bare Cu(100), one impact of a neutral 25 eV Ar atom, incident along the normal, aimed at a point 0.1 Å from the highest Cu atom, on a line that passes 0.10 Å from Cu at the top and 1.69 Å from Cu 1.8 Å below the top, slab at 0 K, depths below the host's highest atom, negative above it by r2SCAN molecular dynamics (remark: one trajectory, not a mean) => increase in potential energy at t = 1.2 fs -0.03 eV, increase in potential energy at t = 7.1 fs -0.03 eV, increase in potential energy at t = 13 fs 0.10 eV, increase in potential energy at t = 19 fs 1.19 eV, increase in potential energy at t = 25.5 fs 12.54 eV, increase in potential energy at t = 27 fs 16.02 eV
Rh(111)/w-Zn0.67Mg0.33O(0001)/Rh(111) capacitor in short circuit, 8 cation monolayers, chemically ordered with zigzag rows of the minor cation, single-domain state, abrupt contacts to fcc Rh strained onto the film by LDA on r2SCAN+rVV10 geometries (remark: the same calculation in HSE06 missed its lab check; a band edge is near the Fermi level in r2SCAN+rVV10, so carriers may spill into the film) => Schottky barrier for electrons ΦBn (P away from the contact) -0.04 eV, electron Schottky barrier height with polarization pointing toward the interface 0.51 eV, hole Schottky barrier height with polarization pointing away from the interface 1.70 eV, p-type SBH (polarization into the interface) 1.14 eV